crystal & symmetry & case & functional & remark & result \\
\hline
ZB InP & - & complex formed by an oxygen-for-phosphorus substitution and a beryllium-for-indium substitution, charge +2, Cs symmetry, local vibrational mode: the highest of 8 found about its light atoms, shared by the defect's Be and O & r²SCAN & - & isotope shift of the harmonic wavenumber (¹⁸O in place of ¹⁶O at the defect's O) -32.4 cm-1 \\
molybdenite (MoS$_2$) & P6$_3$/mmc & complex formed by hydrogen at an interstitial site and a selenium-for-sulfur substitution, 2H polytype, at the measured lattice, charge -1, Cs symmetry, local vibrational mode: the 3rd highest of 3, a bend or wag of H across its bond to S & r²SCAN & - & isotope shift of the harmonic wavenumber (³⁴S in place of ³²S at an S 1.44 Å from the defect's H) -0.4 cm-1 \\
o-HfO$_2$ & Pca2$_1$ & complex formed by a zirconium-for-hafnium substitution and a nitrogen-for-oxygen substitution, charge +3, at a 3-fold site of O, C1 symmetry, local vibrational mode: the highest of 2, mainly a stretch of O-N & r²SCAN & its lab check passed, but had no case like this & isotope shift of the harmonic wavenumber (¹⁵N in place of ¹⁴N at the defect's N) -19.3 cm-1; isotope shift of the harmonic wavenumber (¹⁸O in place of ¹⁶O at an O 1.45 Å from the defect's N) -13.6 cm-1 \\
CaF2 & Fm-3m & Y on Ca's site next to interstitial H, charge 0, C4v symmetry, local vibrational mode: the highest of 3, mainly a stretch of Y-H & r²SCAN & - & isotope shift of the harmonic wavenumber (D in place of the defect's H) -300.8 cm-1; harmonic H/D wavenumber ratio (D in place of the defect's H) 1.389 \\
zinc-blende ZnTe & - & complex formed by hydrogen at an interstitial site and a vacant zinc site, charge -1, C3v symmetry, local vibrational mode: the highest of 2, mainly a stretch of Te-H & r²SCAN & - & isotope shift of the harmonic wavenumber (D in place of the defect's H) -583.6 cm-1; harmonic H/D wavenumber ratio (D in place of the defect's H) 1.408 \\
cubic Y2O3 & Ia-3 & Si on Y's site next to Si on Y's site, charge +2, C1 symmetry, local vibrational mode: the 3rd highest of 8 & r²SCAN & its lab check passed, but had no case like this & isotope shift of the harmonic wavenumber (³⁰Si in place of ²⁸Si at both of the defect's Si) -7.9 cm-1 \\
β-SiC & - & complex formed by hydrogen at an interstitial site and a phosphorus-for-silicon substitution, 3C polytype, charge 0, C3v symmetry, local vibrational mode: the highest of 4 found about its light atoms, 2-fold degenerate & r²SCAN & the defect has a further local mode, which wasn't calculated & isotope shift of the harmonic wavenumber (D in place of the defect's H) -384.7 cm-1; harmonic H/D wavenumber ratio (D in place of the defect's H) 1.359 \\
3C-GaP & - & complex formed by a sulfur-for-phosphorus substitution and a nitrogen-for-phosphorus substitution, charge +1, Cs symmetry, local vibrational mode: the highest of 3 & r²SCAN & - & isotope shift of the harmonic wavenumber (¹⁵N in place of ¹⁴N at the defect's N) -15.7 cm-1 \\